Task: estimate the r²SCAN result for MoPdSe4 [P21/c].
Answer: average volume per atom 19.6 Å3/atom

Task: estimate the GGA-PBEsol result for Sr2SH2 [P-3m1] (+4.5% shear strain between [1-100] and [0001]).
Answer: strong-absorption onset (α = 10 μm⁻¹) 3.091 eV, R at 589 nm 15.56 %, n(589 nm) 2.303, optical constant k at λ = 589 nm 0.000, n(193 nm) 2.087 and optical constant k at λ = 193 nm 1.448

Task: estimate the optB88-vdW+SOC result for As2Ta3 [P4/m] (with the lattice vectors of V3As2).
Answer: DOS within ~0.4 eV of E_F 0.439 states/eV per atom

Q: What does r²SCAN give for GaIn2S [Cmcm] (biaxial ε_∥ = -1%, (010) plane)?
A: The DOS within ~0.2 eV of E_F is 0.342 states/eV per atom and the mean in-plane normal stress in the tension-positive convention is -0.996 GPa.